Computed values

TASK gives an O vacancy with 2 H atoms added near the interface between orthorhombic HfO$_{2}$(100) and amorphous SiO$_{2}$ (in o-HfO$_{2}$, 0.7 Å away from interface 1) (remark: one site in one model; shallow levels aren't counted; the passivant doesn't stay bonded at the defect; a charge that is stable in HSE06 wasn't tried in r2SCAN; its depth differs with its charge) a favoured charge state with the Fermi level at the valence band edge of orthorhombic HfO$_{2}$ of 4 e and a stable charge state (E$_{F}$ at CBM of orthorhombic HfO$_{2}$) of -1 e.